Computed values

r2SCAN meta-GGA gives triclinic Li₂MgW₂O₈ (space group #2) a mean atoms-in-molecules (AIM) basin volume for Li of 3.0 Å³, a mean atoms-in-molecules (AIM) basin volume for Mg of 4.7 Å³, a mean atoms-in-molecules (AIM) basin volume for W of 9.0 Å³ and a mean atoms-in-molecules (AIM) basin volume for O of 13.4 Å³.

r2SCAN+U predicts that monoclinic CuPdP₂O₇ (space group #5) has a mean atoms-in-molecules (AIM) basin volume for Cu of 10.4 Å³, a mean atoms-in-molecules (AIM) basin volume for Pd of 17.4 Å³, a mean atoms-in-molecules (AIM) basin volume for P of 2.8 Å³ and a mean atoms-in-molecules (AIM) basin volume for O of 14.0 Å³.

r2SCAN meta-GGA gives tetragonal Sc₄TaRu₅ (space group #123) a V/N of 16.2 Å3/atom.

r2SCAN meta-GGA gives tetragonal CaY₃Pd₄ (space group #123) an unscreened free-carrier plasma energy ħω_p of 5.77 eV, a smallest principal Drude plasma energy ħω_p of 5.71 eV, a first (lowest) plasmon energy of 10.24 eV, a quasi-static Q_LSPR (−ε_1/ε_2) at 633 nm of 0.96, a solar energy absorption of an opaque layer of 38 % and a fraction of daylight transmitted by a 10-nm-thick film of 50 %.

r2SCAN meta-GGA predicts that orthorhombic Ba₂CaIr₄Ge₄ (space group #63) has a formation energy of -0.73 eV/atom.

r2SCAN meta-GGA predicts that orthorhombic scandium tellurite (Sc₂(TeO₃)₃) (space group #62) has an electric field gradient V_zz at Sc of 2.05 ×10²¹ V/m², an EFG asymmetry (Sc) of 0.58, an abs(C_Q) for Sc of 10.9 MHz and a frequency of the uppermost Sc NQR line of 2.26 MHz.

r2SCAN+rVV10 gives hexagonal ZnC (space group #194) a mean atoms-in-molecules (AIM) basin volume for Zn of 17.0 Å³ and a mean atoms-in-molecules (AIM) basin volume for C of 9.3 Å³.

r2SCAN+rVV10 gives rhombohedral K₂HgPaI₆ (space group #146) an ab-plane effective electron mass of 19 m_e and an electron effective mass m_e* along the c direction of 14 m_e.